First-principles data

According to r2SCAN+rVV10, monoclinic Ca2C3 in C2/m has a shear modulus of 46 GPa and a Young's modulus of 117 GPa.
According to r2SCAN meta-GGA, hexagonal Zr12Ge5C8 in P-62m has a shear modulus of 107 GPa and a Young's modulus of 263 GPa.
At the r2SCAN meta-GGA level, tetragonal Nb6AgBi in P4/nmm shows a shear modulus of 26 GPa and a Young's modulus of 72 GPa.
According to r2SCAN meta-GGA, trigonal Ir3Be2Si in P-3m1 has a shear modulus of 150 GPa and a Young's modulus of 384 GPa.
According to r2SCAN meta-GGA, monoclinic Bi10Cu11Sb2S23 in Pm has a shear modulus of 21 GPa and a Young's modulus of 54 GPa.
According to r2SCAN meta-GGA, tetragonal RhCdSn in P4/nmm has a shear modulus of 30 GPa and a Young's modulus of 80 GPa.
According to r2SCAN meta-GGA, cubic HfCoSn in F-43m has a shear modulus of 58 GPa and a Young's modulus of 151 GPa.
According to DFT (PBEsol), tetragonal ScTi2Ru4Bi in I4/mmm has a shear modulus of 101 GPa and a Young's modulus of 259 GPa.